Na₂O₆TcW (#11) | r2SCAN | density: 6.27 g/cm³ | energy above competing phases: 19 meV/atom | cohesive energy: 5.46 eV/atom
N₂Ta (#140) | r2SCAN | density: 12.81 g/cm³ | energy above competing phases: 619 meV/atom | cohesive energy: 6.36 eV/atom | states at Fermi level: 0.21 per eV per atom
Ba5SrO2(CO4)2 (P2/c) | r2SCAN | density: 5.76 g/cm³ | energy above competing phases: 59 meV/atom | cohesive energy: 5.64 eV/atom
PbPtY (#189) | PBE | density: 11.76 g/cm³ | cohesive energy: 5.06 eV/atom | states at Fermi level: 0.45 per eV per atom
BaPdSbF (P4/nmm) | r2SCAN | density: 6.77 g/cm³ | energy above competing phases: 37 meV/atom | cohesive energy: 4.46 eV/atom | states at Fermi level: 0.39 per eV per atom
AlLuPd (#189) | PBEsol | density: 9.20 g/cm³ | states at Fermi level: 0.62 per eV per atom
Be₂GeK₂Se (#44) | r2SCAN+rVV10 | density: 2.97 g/cm³ | energy above competing phases: 261 meV/atom | cohesive energy: 3.12 eV/atom
Fe₃GaTe₂ (#194) | r2SCAN+rVV10 | density: 6.90 g/cm³ | energy above competing phases: 78 meV/atom | cohesive energy: 3.90 eV/atom | states at Fermi level: 0.59 per eV per atom
BaPbTi2O6 (P4mm) | r2SCAN | density: 6.99 g/cm³ | energy above competing phases: 14 meV/atom | cohesive energy: 6.09 eV/atom
K3AcO3 (Pm-3m) | r2SCAN | density: 4.43 g/cm³ | energy above competing phases: 54 meV/atom | cohesive energy: 4.12 eV/atom
CoFe₃Mg₂O₆ (#12) | r2SCAN+U | density: 5.20 g/cm³ | energy above competing phases: 48 meV/atom
Au₂BGaS₄ (#23) | r2SCAN | density: 6.10 g/cm³ | energy above competing phases: 36 meV/atom | cohesive energy: 3.88 eV/atom
Sr8NiSn (C2) | r2SCAN | density: 3.10 g/cm³ | cohesive energy: 2.30 eV/atom | states at Fermi level: 0.63 per eV per atom
LiMgNbRu (F-43m) | r2SCAN | density: 6.08 g/cm³ | cohesive energy: 4.02 eV/atom | states at Fermi level: 0.763 per eV per atom
MnPd₂Zn (#139) | PBE | density: 9.47 g/cm³ | energy above competing phases: 12 meV/atom | cohesive energy: 3.52 eV/atom | states at Fermi level: 0.17 per eV per atom
FeMn₂Sn₃ (#65) | r2SCAN | density: 7.47 g/cm³ | cohesive energy: 3.50 eV/atom | states at Fermi level: 0.377 per eV per atom
ordered VI₀.₅Br₂.₅ (#8) | r2SCAN+U | density: 4.22 g/cm³ | energy above competing phases: 11 meV/atom
Bi₂HfRb₂ (#72) | r2SCAN | density: 5.65 g/cm³ | energy above competing phases: -45 meV/atom | cohesive energy: 2.94 eV/atom
CaCl₃Na (#63) | PBEsol | density: 2.13 g/cm³
MnO₆U₂ (#12) | r2SCAN+U | density: 9.21 g/cm³
N₂O₂S₃ (#4) | r2SCAN+rVV10 | density: 2.18 g/cm³ | energy above competing phases: 317 meV/atom | cohesive energy: 3.66 eV/atom
K2SrSn4 (Cmcm) | PBE | density: 3.31 g/cm³ | energy above competing phases: 123 meV/atom | cohesive energy: 2.57 eV/atom
Mn₂MoNiO₆ (#146) | r2SCAN+U | density: 5.44 g/cm³ | energy above competing phases: 60 meV/atom
CsLiSi2 (I-42d) | r2SCAN | density: 2.49 g/cm³ | energy above competing phases: 52 meV/atom | cohesive energy: 3.03 eV/atom
BiO₂ (#15) | r2SCAN+rVV10 | density: 9.54 g/cm³ | energy above competing phases: -13 meV/atom | cohesive energy: 3.92 eV/atom
KTe₂Ti (#160) | r2SCAN+rVV10 | density: 4.90 g/cm³ | energy above competing phases: 52 meV/atom | cohesive energy: 3.70 eV/atom
ordered Cs₀.₅Rb₀.₅TlF₂ (#139) | r2SCAN | density: 7.12 g/cm³ | energy above competing phases: 119 meV/atom | cohesive energy: 3.39 eV/atom
K2NaLiBe2F8 (P-3m1) | r2SCAN | density: 2.68 g/cm³ | energy above competing phases: 44 meV/atom | cohesive energy: 4.62 eV/atom
AlNpRh₂ (#139) | r2SCAN | density: 11.37 g/cm³ | energy above competing phases: 144 meV/atom | cohesive energy: 5.45 eV/atom | states at Fermi level: 0.56 per eV per atom
AlLiNi₂O₄ (#65) | r2SCAN+U | density: 5.14 g/cm³ | energy above competing phases: 7 meV/atom
SbBO3 (Pbcm) | r2SCAN+rVV10 | density: 4.51 g/cm³ | cohesive energy: 5.50 eV/atom
Bi3O4Br (P4/mmm) | r2SCAN+rVV10 | density: 8.94 g/cm³ | cohesive energy: 3.89 eV/atom